## 4H-SiC in P63mc, Sc on Si's site next to Ti on Si's site, 4H polytype, charge 0, spin 1/2, on the quasi-cubic site of Si and the quasi-cubic site of Si, about C1 symmetry
PBEsol on HSE06 geometries results
net spin magnetization summed over all C sites: 0.85 electrons
net spin magnetization summed over all Sc sites: 0.08 electrons
net spin magnetization summed over all Si sites: 0.07 electrons
net spin magnetization summed over all Ti sites: 0.00 electrons